Simulation summary

With PBEsol, we obtain for neutral interstitial hydrogen in NiMnY$_{2}$O$_{6}$ (space group C2/m, monoclinic) (40-atom cell, chemical potentials of the pure elements) a formation energy of 3.0 eV.

Calculations on a neutral hydrogen vacancy in IrK$_{2}$RbH$_{6}$ (space group Fm$\bar{3}$m, cubic) (30-atom cell, chemical potentials of the pure elements) with MACE-MPA-0 (machine-learned potential) yield a formation energy of 1.2 eV.

With PBEsol, we obtain for neutral interstitial boron in ZnV$_{8}$ (space group I4/mmm, tetragonal) (in the zinc-rich limit, using a cell of 27 atoms) a formation energy of 1.1 eV.

With rVV10, we obtain for a neutral Hf-on-Pt antisite (site 2 of 2) in HfTiPt2Se8 (space group C2) (36-atom cell, from the pure elements) (remark: doubtful: it relaxed to a cell whose proportions differ from the given one's by over 8%) a formation energy of -2.8 eV.

With PET-OMAD-S (machine-learned potential), we obtain for a neutral aluminum vacancy (site 1 of 2) in Al$_{2}$Ga$_{3}$InAs$_{6}$ (space group Pm, monoclinic) (48-atom cell, chemical potentials of the pure elements) a formation energy of 3.3 eV.

Calculations on neutral interstitial oxygen in Al$_{5}$Ga$_{2}$As$_{7}$ (space group Imm2, orthorhombic) (28-atom cell, chemical potentials of the pure elements) with HSE06 (remark: doubtful: it includes the strain energy of another functional's geometry) yield a formation energy of -1.5 eV.

Calculations on a neutral Pd vacancy in PdAu2Zn2 (space group R-3m) (35-atom cell, from the pure elements) with OFR2 (remark: doubtful: it includes the strain energy of another functional's geometry) yield a formation energy of 1.1 eV.

Calculations on a neutral oxygen vacancy (site 1 of 2) in ZnMgO$_{2}$ (space group C222, orthorhombic) (24-atom cell, chemical potentials of the pure elements) with LAK (remark: doubtful: it includes the strain energy of another functional's geometry) yield a formation energy of 5.4 eV.

Calculations on a neutral calcium-on-zirconium antisite defect in ZrCaF$_{6}$ (space group Cmme, orthorhombic) (32-atom cell, chemical potentials of the pure elements) with WC (remark: doubtful: it includes the strain energy of another functional's geometry) yield a formation energy of 8.6 eV.

With PBEsol, we obtain for a neutral native tellurium interstitial in Zn$_{2}$SeTe (space group P3m1, trigonal) (36-atom cell, chemical potentials of the pure elements) a formation energy of 2.2 eV.

Calculations on a neutral silver-on-aluminum antisite defect (next to 7 Ag and 1 Al) in Al$_{3}$Ag$_{7}$Ca$_{2}$ (space group P2/m, monoclinic) (24-atom cell, chemical potentials of the pure elements) with MS-B86bl (remark: doubtful: it includes the strain energy of another functional's geometry) yield a formation energy of 0.5 eV.

With SevenNet-l3i5 (machine-learned potential), we obtain for a neutral Pd-on-Au antisite in Pd9Au2Zn (space group P4/mmm) (24-atom cell, from the pure elements) a formation energy of 0.1 eV.

Calculations on a neutral S vacancy (site 3 of 5) in Hf4TiS10 (space group P-3m1) (45-atom cell, from the pure elements) with rVV10 yield a formation energy of 4.1 eV.

With r2SCAN, we obtain for a neutral tellurium vacancy (site 2 of 4) in Mo$_{3}$TiTe$_{8}$ (space group Pmm2, orthorhombic) (24-atom cell, chemical potentials of the pure elements) (remark: doubtful: it includes the strain energy of another functional's geometry) a formation energy of 2.9 eV.

With r2SCAN, we obtain for a neutral S vacancy (3-fold site) in Hf4CuS8 (space group I-4m2) (26-atom cell, from the pure elements) (remark: doubtful: the cell's symmetry or starting geometry may have kept it from a lower structure) a formation energy of 4.7 eV.

Calculations on a neutral Mg vacancy in Mg2RuPt9 (space group P4/mmm) (24-atom cell, from the pure elements) with HSE06 (remark: doubtful: it includes the strain energy of another functional's geometry) yield a formation energy of 3.7 eV.

Calculations on a neutral carbon-on-nitrogen antisite defect (next to 6 Zr) in NbZr$_{4}$CN$_{4}$ (space group R$\bar{3}$m, rhombohedral) (30-atom cell, chemical potentials of the pure elements) with PBEsol (remark: doubtful: it relaxed to a cell whose proportions differ from the given one's by over 8%) yield a formation energy of 1.9 eV.

With HSE06, we obtain for a neutral niobium-on-hafnium antisite defect (site 1 of 2) in NbTa$_{2}$Hf$_{3}$C$_{6}$ (space group P$\bar{1}$, triclinic) (24-atom cell, chemical potentials of the pure elements) (remark: doubtful: it includes the strain energy of another functional's geometry) a formation energy of 0.9 eV.

Calculations on a neutral tellurium-on-cadmium antisite defect (site 2 of 4) in Zn$_{4}$Cd$_{4}$Se$_{7}$Te (space group Pm, monoclinic) (32-atom cell, chemical potentials of the pure elements) with r²SCAN+D3(BJ)-ATM yield a formation energy of 3.1 eV.

With AM05, we obtain for a neutral Pd vacancy (14-fold site) in YPd8Cu4 (space group C2/m) (26-atom cell, from the pure elements) (remark: doubtful: it includes the strain energy of another functional's geometry) a formation energy of 1.7 eV.

With PBEsol, we obtain for a neutral indium-on-arsenic antisite defect in In$_{3}$PAsSb (space group P$\bar{4}$m2, tetragonal) (24-atom cell, chemical potentials of the pure elements) (remark: doubtful) a formation energy of 1.7 eV.

Calculations on a neutral titanium-on-arsenic antisite defect in AuTi$_{6}$As$_{2}$ (space group P31m, trigonal) (27-atom cell, chemical potentials of the pure elements) with HSE06 (remark: doubtful: it includes the strain energy of another functional's geometry) yield a formation energy of 4.1 eV.

Calculations on a neutral tellurium-on-cadmium antisite defect in HgCd$_{2}$STe$_{2}$ (space group I$\bar{4}$m2, tetragonal) (30-atom cell, chemical potentials of the pure elements) with r2SCAN (remark: doubtful: it includes the strain energy of another functional's geometry) yield a formation energy of 2.8 eV.

Calculations on a neutral zinc vacancy (site 4 of 6) in Zn$_{8}$SSe$_{7}$ (space group P1, triclinic) (32-atom cell, chemical potentials of the pure elements) with PBEsol yield a formation energy of 3.2 eV.